Computed values

PBEsol run on Mg2PtLi in P63/mmc, fixed Mg2PtPb cell finished: mean nearest-neighbor separation = 2.753 Å, Li-site bond length averaged over the 3 nearest neighbours = 2.728 Å
AM05 run on ordered Zn1.5Cd0.5SnO4 in Pm, -2.4% uniaxial deformation along [001] finished: calculated VBM–CBM gap = 0.80 eV